Computed values

SiBr2N(CH3)2(ads) on hex. MoSi2(10-11) (Si-term.) was studied in rev-vdW-DF2, where its shortest adsorbate-to-substrate N–Si bond distance equals 2.03 Å, its shortest adsorbate-to-substrate Si–Mo bond distance equals 2.50 Å, its shortest bond between an Si atom of the adsorbate and an Si atom of the surface equals 2.75 Å, its r(C–N) within the adsorbate equals 1.49 Å, its r(N–Si) within the adsorbate equals 1.95 Å and its maximum Si-Br bond length within the adsorbate equals 2.35 Å. Within rev-vdW-DF2, CH3N(CH3)CH2CHNCH3 adsorbate on CoSi2(111), Si-terminated is found to have a shortest adsorbate-to-substrate N–Si bond distance of 1.75 Å, a shortest adsorbate-to-substrate C–Co bond distance of 2.10 Å, a maximum C-N bond length within the adsorbate of 1.49 Å and an intra-adsorbate C–C bond length of 1.53 Å. the SiCl3N(C(CH3)(NCH3))(CH3) fragment on the NiSi2(111) surface terminated by Si was studied in rev-vdW-DF2 (remark: a lower, chelated state may have been missed), where its shortest adsorbate-to-substrate N–Si bond distance equals 1.96 Å, its maximum C-N bond length within the adsorbate equals 1.48 Å, its intra-adsorbate C–C bond length equals 1.50 Å, its r(N–Si) within the adsorbate equals 1.77 Å and its maximum Si-Cl bond length within the adsorbate equals 2.05 Å. Within rev-vdW-DF2, CH3NH2 on the silicon-terminated (021) surface of C49-phase TiSi2 (lattice parameters a < c < b) is found to have a shortest adsorbate-to-substrate N–Si bond distance of 2.03 Å, a r(C–H) within the adsorbate of 1.10 Å, a r(C–N) within the adsorbate of 1.49 Å and a r(N–H) within the adsorbate of 1.03 Å.